DFT results

[DD-RSH-CAM] rhombohedral BaTiO3 (space group R3m), La on Ti's site: Δr(La) from the lattice site, q = +1 = 0.20 Å